Crystal	Case	Theory	Remark	Ge 3d5/2 BE (vs. E_vac of the adsorbate-free surface, one-point calibration to experiment) [eV]	Ge 3d5/2 binding energy shift relative to the substrate peak [eV]
(2×1)-reconstructed Ge(100) surface with one Ge–OH and one Ge–H per dimer, all Ge–OH on the same side of the row	surface Ge atom (bonded to H and 2 Ge, and to O of the adsorbate; 1.6 Å below the adsorbate-free surface's top heavy atom) beside reacted O3 (split into O (on Ge) and O2 (on Ge)), adsorbed at an areal density of 0.78/nm²	PBEsol ΔSCF on r2SCAN+rVV10 geometries	a 3p hole stands in for the 3d one; other products may be lower	34.52	0.65